crystal; symmetry; system; functional; result
ordered NbReS₃.₅Te₀.₅; Pm; ε = +1.5% along [010], all other strain components zero; HISS; "computed lowest direct bandgap 1.606 eV; mh* (harmonic average over directions) 0.944 m_e"
MnRhCoAl; P4̄3m; -; LDA; mean atomic volume 12.0 Å^3/atom